Simulation summary

At the LAK on r²SCAN geometries level, an O atom (bonded to 1 In and 2 Ga; to 1 In and 3 Ga without the defect; 2.86 Å from the defect) at an O vacancy (charge 0; the missing O was bonded to 1 In and 2 Ga; nearest metals In at 1.8 Å, Ga at 1.8 Å, Ga at 3.0 Å, Ga at 3.1 Å and Ga at 3.5 Å) in non-crystalline In-Ga oxide of metal composition In:Ga = 1:5 (remark: such values missed their lab check; a learned potential made the glass) shows a quadrupole coupling C_Q of ¹⁷O of 2.80 MHz. According to HSE06 on r²SCAN geometries, an O atom (bonded to 4 Zn; 3.46 Å from the defect) at an O vacancy (charge +2; the missing O was bonded to 4 Zn; nearest metals Zn at 2.0 Å, Zn at 2.1 Å, Zn at 2.3 Å, Zn at 2.5 Å and Zn at 3.3 Å) in non-crystalline In-Zn oxide of metal composition In:Zn = 1:5 (remark: such values missed their lab check; a learned potential made the glass; includes a lasting rearrangement of the glass) has a quadrupole coupling C_Q of ¹⁷O of -3.05 MHz. According to HSE06 on r²SCAN geometries, an O atom (bonded to 2 Ga and 1 Zn; 3.92 Å from the defect) at an O vacancy holding two H (charge 0; as two H on metals; the missing O was bonded to 3 Ga; nearest metals Ga at 1.8 Å, Ga at 2.1 Å, Ga at 2.2 Å, Zn at 3.4 Å and Ga at 3.5 Å) in amorphous Ga-Zn oxide (Ga:Zn = 2:1) (remark: such values missed their lab check; a learned potential made the glass) has a quadrupole coupling C_Q of ¹⁷O of 4.41 MHz. At the r²SCAN with semicore states level, an O atom (bonded to 1 In and 2 Ga at 1.85 to 2.22 Å) in non-crystalline In-Ga oxide of metal composition In:Ga = 1:2 (melt-quench model no. 3, without defects) (remark: such values missed their lab check; a learned potential made the glass) shows a quadrupole coupling C_Q of ¹⁷O of 4.48 MHz.